| Crystal | Case | Method | Remark | Result |
|---|---|---|---|---|
| amorphous SiO2 with a surface OH density of 4.1 nm⁻² | band of the Si-O stretch of OH bonded to Si (mixed with the motion of the slab's own bonds; the higher in wavenumber of 2 such; one mode per cell) at the reacting site before the step O-H* + SiPh(OMe)3 → O-SiPh(OMe)2* + MeOH, 1.5 nm² surface cell | rev-vdW-DF2 | one small patch, and a learned potential made the glass | mean length of the stretching bonds 1.634 Å |
| Si(110) slab with H atoms on the remaining surface sites | band of the symmetric Si-H stretch of SiH3 bonded to Ge (2 modes per cell) at the reacting site after the step Si2H6(g) → SiH3* + SiH3* (at two bonded surface atoms (bare Ge and bare Ge)), 1.3 nm² surface cell | r2SCAN+rVV10 | the product may have lower forms | mean length of the stretching bonds 1.486 Å; Cartesian force constant between the bond's two atoms (along the bond) 16.5 eV/Å² |